Computed values

Crystal	Symmetry	System	Functional	Remark	Result
orthorhombic Mo3Ag	Cmmm	-	SOGGA	-	density of states within about 0.4 eV of the Fermi energy 0.691 states/eV per atom
tetragonal PtCu2Al	P4/mmm	neutral Cu_Pt defect, 32-atom cell	r2SCAN meta-GGA	-	density of states within about 0.4 eV of the Fermi energy 0.352 states/eV per atom
monoclinic MnFe5CoGe	Pm	-	r2SCAN meta-GGA	-	density of states within about 0.4 eV of the Fermi energy 0.517 states/eV per atom; spin polarization near the Fermi level -22.01 %; maximum site-projected spin moment 3.259 μB; energy relative to the composition-weighted average of Fe6CoGe and Mn6CoGe in their R-3m forms 14.34 meV per atom
6R-TaS2	R3m	-	rVV10	-	density of states within about 0.4 eV of the Fermi energy 0.548 states/eV per atom
monoclinic Mg2La3In4	C2/m	-	HSEsol	-	density of states within about 0.4 eV of the Fermi energy 0.491 states/eV per atom
orthorhombic NbIrCo	Cmcm	-	SOGGA	-	density of states within about 0.4 eV of the Fermi energy 0.713 states/eV per atom
monoclinic WTi3Mo2C6	C2/m	neutral V_C defect (next to 1 Mo, 3 Ti and 2 W), 36-atom cell	DFT (PBEsol)	-	density of states within about 0.4 eV of the Fermi energy 0.367 states/eV per atom
Ca2Rh3As	R-3m	neutral As vacancy, 24-atom cell	optB88-vdW	-	density of states within about 0.4 eV of the Fermi energy 0.610 states/eV per atom
monoclinic ordered NbW0.5Mo0.5S4	Pm	Bi_Nb defect (site 1 of 2), 1 in 4	optB88-vdW	-	density of states within about 0.4 eV of the Fermi energy 0.402 states/eV per atom
AgSnBi	R-3m	neutral Ag interstitial, 24-atom cell	r2SCAN meta-GGA	-	density of states within about 0.4 eV of the Fermi energy 0.280 states/eV per atom
Pt4Cu3Sn	I4/mmm	-	HSEsol	-	density of states within about 0.4 eV of the Fermi energy 0.256 states/eV per atom
tetragonal ordered Pt2Ge0.5Si0.5	P4/mmm	Sn_Ge defect, 1 in 4	HSEsol	-	density of states within about 0.4 eV of the Fermi energy 0.219 states/eV per atom
YFe2Ge2	I4/mmm	-	r2SCAN meta-GGA	-	density of states within about 0.4 eV of the Fermi energy 0.662 states/eV per atom; spin polarization near the Fermi level -35.81 %; maximum site-projected spin moment 2.383 μB
D024 TiPt3	P63/mmc	Na substituting for Pt (site 1 of 2), 2.78% Na	HSE06 hybrid DFT	doubtful: the average over energy may be far from the value at the Fermi level itself, and can even change the other way	density of states within about 0.4 eV of the Fermi energy 0.263 states/eV per atom
tetragonal Zr13Re2Te12	I4	middle pair	r2SCAN+D3(BJ)-ATM+SOC	-	density of states within about 0.4 eV of the Fermi energy 0.524 states/eV per atom
cubic MgIrCuAl	F-43m	Ni_Ir defect, 1 in 8	HSE06 hybrid DFT	doubtful	density of states within about 0.4 eV of the Fermi energy 0.292 states/eV per atom
orthorhombic Ga4NAs3	Amm2	-	HSE12s	-	density of states within about 0.4 eV of the Fermi energy 0.081 states/eV per atom
triclinic La8Ru3Pt2	P-1	neutral Pt_Ru defect (6-fold site), 26-atom cell	vdW-DF2	-	density of states within about 0.4 eV of the Fermi energy 0.776 states/eV per atom
Zr5Sn3S	P63/mcm	neutral Sn interstitial, 36-atom cell	r2SCAN+D3(BJ)	doubtful: the average over energy may be far from the value at the Fermi level itself, and can even change the other way	density of states within about 0.4 eV of the Fermi energy 0.444 states/eV per atom
tetragonal SrAg2Si2	I4/mmm	La_Sr defect, 1 in 5	DFT (PBEsol)	-	density of states within about 0.4 eV of the Fermi energy 0.304 states/eV per atom
tetragonal Y2TiInN	P4/mmm	vanadium-on-titanium substitution, 25% V	r2SCAN meta-GGA	-	density of states within about 0.4 eV of the Fermi energy 0.428 states/eV per atom; spin polarization near the Fermi level 7.62 %; net μ_spin per cell 7.826 μB; maximum site-projected spin moment 2.055 μB
rhombohedral Y8CP3S4	R-3m	Bi_Y defect (next to 1 C, 2 P and 3 S), 1 in 16	r2SCAN meta-GGA	-	density of states within about 0.4 eV of the Fermi energy 0.271 states/eV per atom
trigonal Sr3Ta2TiO9	P-3m1	N_O defect (next to 2 Ta), 11.1% N	DFT (PBEsol)	-	density of states within about 0.4 eV of the Fermi energy 0.173 states/eV per atom
hexagonal Ti4AuSiN2	P-6m2	-	r2SCAN-L	-	density of states within about 0.4 eV of the Fermi energy 0.530 states/eV per atom
TaNbMo6	P4/mmm	-	DFT (PBEsol)	-	density of states within about 0.4 eV of the Fermi energy 0.522 states/eV per atom
trigonal NbSn4S6Se4	P3m1	Te_Se defect (site 3 of 4), 1 in 12	rVV10	-	density of states within about 0.4 eV of the Fermi energy 0.260 states/eV per atom
CaFeCoC2	I-4m2	Zr substituting for Ca, 1 in 5	r2SCAN+SOC	-	density of states within about 0.4 eV of the Fermi energy 0.417 states/eV per atom
tetragonal Rh2NiInC	P4/mmm	neutral V_Ni defect, 30-atom cell	DFT (PBEsol)	-	density of states within about 0.4 eV of the Fermi energy 0.503 states/eV per atom
tetragonal La2Ni3IrGe4	P4mm	-	v2-sregTM	-	density of states within about 0.4 eV of the Fermi energy 0.677 states/eV per atom
Ti4AlSnC2	P-6m2	neutral Ti-on-Sn antisite, 32-atom cell	MS2	-	density of states within about 0.4 eV of the Fermi energy 0.523 states/eV per atom
hexagonal Sr4Zn2AlSi5	P-6m2	Hg_Zn defect, 1 in 6	DFT (PBEsol)	doubtful: the cells may differ in a second way, such as a distortion that only some of them made, so their differences needn't come from the stated change	density of states within about 0.4 eV of the Fermi energy 0.397 states/eV per atom
trigonal Ti3Al3Si2C4	P-3m1	neutral Al_Si defect, 48-atom cell	DFT (PBEsol)	-	density of states within about 0.4 eV of the Fermi energy 0.297 states/eV per atom